Calculated properties

| crystal | space group | case | theory | remark | energy difference ΔE with respect to the zincblende phase [meV per atom] |
|---|---|---|---|---|---|
| 2H-SiC | P63mc | started as wurtzite | MEAM (force field) | - | 8.50 |
| wurtzite cadmium(II) telluride | #186 | - | r2SCAN meta-GGA | - | 3.09 |
| wurtzite BP | P63mc | - | GFN1-xTB (tight binding) | - | 18.71 |
| hexagonal BN (boron nitride) | #187 | - | DFT-LDA | doubtful: it includes the strain energy of another functional's geometry | 63.90 |